Computed values

phonons alone in r²SCAN, at 300 K gives Y5GaSe4 (I4/m) (spin-orbit: if heavy) a ρph(300 K) of 28.09 μΩ cm and an electronic mean free path ℓ at T = 300 K from r²SCAN, with any spin–orbit coupling correction included of 8.3 nm.